DFT results

Compound; Space group; Functional; Remark; Energy relative to the composition-weighted average of SrCaSn2Te4 and SrCaSn2S4 in their P2/m forms [meV per atom]
ordered Sr0.5Ca0.5SnTeS; P2/m; vdW-DF2; doubtful: the cell and its end members may not have kept one structure; 109.1